Simulation summary

Calculations on CoAg3 (Pmm2) with GGA-PBEsol yield an a of 2.730 angstrom, a b of 4.586 angstrom, a c of 4.874 angstrom, a ρ of 10.41 g cm⁻³ and an average nearest-neighbor distance ⟨dNN⟩ of 2.730 angstrom.
Calculations on SnGeO4 (P21/c) with GGA-PBE yield an a of 5.541 angstrom, a b of 4.693 angstrom, a c of 5.556 angstrom, a ρ of 6.351 g cm⁻³, an average nearest-neighbor distance ⟨dNN⟩ of 1.936 angstrom and an interaxial angle β in the conventional cell of 112.5 degrees.
Calculations on HfPtS4 (P2/m) with PBE+D3(BJ) yield an a of 5.635 angstrom, a b of 3.595 angstrom, a c of 5.881 angstrom, a ρ of 6.999 g cm⁻³, an average nearest-neighbor distance ⟨dNN⟩ of 2.445 angstrom and an interaxial angle β in the conventional cell of 92.22 degrees.
Measurements on unstrained WSe2 (2H, P63/mmc) find a = 3.286 Å. Measurements on unstrained WSe2 (hexagonal, P63/mmc) find a density of 9 g/cm³. With PBE+D3(BJ), we obtain for 2H-WSe2 ((0001)-plane biaxial strain: -3.6%) an a of 3.161 angstrom, a c of 12.97 angstrom, a ρ of 10.11 g cm⁻³, an average nearest-neighbor distance ⟨dNN⟩ of 2.515 angstrom, a smallest first-neighbour distance of tungsten of 2.515 angstrom and a longest W bond length in the first coordination shell of 2.515 angstrom.